Formula & Case & Theory & V per cation [Å³] & Mean polar shift of the anions from ideal fluorite positions [angstrom] & in-plane film stress, averaged over the two in-plane directions (tensile > 0) [GPa] \\
\hline
Hf0.5Zr0.5O2:Y (Pca2₁, 12.5% cation-site substitution, 3.12% of O sites vacant for charge balance) & (111) thin film under -2% biaxial strain, one quasirandom Hf14Zr14Y4O62 supercell & r²SCAN+rVV10 & 33.59 & 0.232 & -6.2 \\